Calculations on an O atom (bonded to 1 Ga and 3 Zn; 3.39 Å from the defect) at an O vacancy (charge 0; the missing O was bonded to 3 Ga; nearest metals Ga at 1.4 Å, Ga at 2.2 Å, Ga at 2.8 Å, Zn at 3.3 Å and Ga at 3.3 Å) in non-crystalline Ga-Zn oxide of metal composition Ga:Zn = 2:1 with DFT (r2SCAN) (remark: such values missed their lab check; a learned potential made the glass) yield a ¹⁷O quadrupolar coupling constant C_Q of -2.23 MHz and a quadrupole asymmetry parameter η of 0.80.